Calculated properties

- CrB-type yttrium monosilicide (Cmcm, #63): r2SCAN with spin–orbit coupling (remark: not checked against measurements) ballistic conductance per unit area across the (111) plane 0.518 ×10¹⁵ S/m², mean ballistic G/A, averaged over all planes 0.422 ×10¹⁵ S/m²
- regular silicon-silicon bond near the interface of SiO2 on Si(001), 0.2 Å into the amorphous SiO2 from interface 2, total charge 0, reaction: Si-Si + HCl → Si-Cl + H-Si: RPBE + transition-state theory with a kT/h prefactor (remark: one path at one site in one model; an end point may not be fully relaxed; more than one step, with one saddle converged; not checked against measurements) decadic logarithm of the forward rate constant in 1/s, corrected for zero-point energy, at 125 °C -18.8, decadic logarithm of the forward rate constant in 1/s, corrected for zero-point energy, at 400 °C -5.6
- W in place of one Si atom 5.4 Å below the Si-terminated C49-TiSi2(021) surface, axes a < c < b: RPBE on rescaled rev-vdW-DF2 geometries (remark: the same calculation in rev-vdW-DF2 missed its lab check on pure metals; the real surface would probably be partly covered by its own adatoms) reaction energy ΔE for host + W(s) → W-substituted host + Si(s) 1.84 eV
- elemental silicon-I, H–Au complex (H_i–Au_Si), spin-polarized, total moment 1 μB at charge state -1 and 0 μB at charge state -2: DD-r2SCAN (remark: such barriers missed their lab check, and real ones can be far lower) ΔE_b for electron capture, q = -1 (classical, from potential energy curves along the configuration coordinate) 0.00 eV, Marcus activation energy for electron capture by the defect in charge state -1 0.00 eV, Marcus barrier for hole capture in charge state -2 1.42 eV
- transition state for the gas-phase abstraction reaction RhCl3 + CH3 → RhCl2 + CH3Cl, quartet path: ωB97X-D3(BJ) d(Rh–Cl) of the breaking bond 2.32 angstrom, Mayer bond order of the breaking Rh–Cl bond 0.75, interatomic distance R(C-Cl) of the incipient bond 2.27 angstrom, Mayer bond order between the bond-forming C and Cl atoms 0.46
- tungstia (WO3) (P21/c, #14), interstitial K atom (K_i): r2SCAN with HSE06 band edges (remark: a lower state may be missing) highest thermodynamically stable charge state 1 e, lowest stable charge state q 0.00 e
- indium gallium zinc oxide (InGaZnO4) (P2/m, #10), vacancy–W complex (v_In–W_In), Ga and Zn ordered in rows, charge +2, spin 1, on the In site with 6 O at a mean 2.19 Å and the In site with 6 O at a mean 2.19 Å, about C2 symmetry, nucleus: W with 6 O at 1.80 to 2.07 Å, part of the defect, 5.2 Å from the atom with the most spin: HSE06 hybrid DFT (remark: transition-metal guests' couplings missed their lab check; the PAW potential made test molecules' isotropic parts too large; the isotropic part lacks core polarization; in a test radical the isotropic part was over 25% off the all-electron value) isotropic component of the ¹⁸³W hyperfine interaction 0.00 MHz
- m-zirconium(IV) oxide, migration of the Cu interstitial, path: the lowest for long-range travel within one plane, charge +1: r2SCAN meta-GGA (remark: not checked against measurements) migration energy ΔE_m 1.73 eV, activation volume for migration (positive when the barrier increases with pressure) 6.9 Å3, ∂E_m/∂ε_biax in the (001) plane, tensile strain positive -97 meV/%, strain sensitivity of the diffusion (migration) barrier, ∂E_m/∂ε, uniaxial stress along [100], tension positive -32 meV/%
- NiCl2(10-14), reaction Ni(SMe2)2* + 2 Cl* → Ni vacancy + NiCl2(SMe2)2(g) at a top Ni atom (originally bonded to 5 Cl), 1.44 nm² cell: RPBE//r2SCAN+rVV10 (remark: not checked against measurements; another spin state is close in energy) energy to desorb the etch product 0.27 eV
- amorphous In-Ga-Zn-O (In:Ga:Zn = 1:2:1), O atom (of a hydroxyl; neighbours Ga at 1.92 Å (which has 4 O), Ga at 1.99 Å (5 O); H at 0.981 Å; 0.98 Å from the defect) at interstitial H (charge +1; as a hydroxyl; nearest metals Ga at 2.4 Å, Ga at 2.4 Å, Ga at 2.7 Å, Ga at 2.8 Å and Ga at 3.2 Å), 1 eV smearing, energy calibration from the experimental ZnO peak position: r2SCAN with a full core hole (remark: such values missed their lab check; a learned potential made the glass; includes a lasting rearrangement of the glass) E_onset (O K-edge, σ = 0.25 Mb) 534.15 eV, centre of gravity of the oxygen K-edge X-ray absorption spectrum over 528–548 eV 539.72 eV, E_peak (O K-edge XAS, peak 1 of 2) 537.0 eV, O K-edge NEXAFS peak energy (2nd peak out of 2) 539.2 eV
- gas-phase dissociative ionization e⁻ + SnH2(tBu) → SnH2⁺ (as loosely held pieces) + tBu + 2 e⁻: r2SCAN-D4//ωB97X-D3(BJ) (remark: not checked against measurements) thermodynamic threshold (T = 0 K) 9.06 eV
- the reaction 4 Al(C2H5)3(g) + 2 Ti(CH3)Cl3(g) → TiAl2(s) + 2 Al(C2H5)2Cl(g) + TiCl4(g) + 9 C2H2(g) + 14 H2(g): rev-vdW-DF2 (remark: this method missed its lab check, putting depositions too far uphill) E_elec(products) − E_elec(reactants) 26.11 eV, ΔG at 200 °C with each gas at 1 bar 10.77 eV, ΔG at 300 °C with each gas at 1 bar 8.24 eV, ΔG at 400 °C with each gas at 1 bar 5.69 eV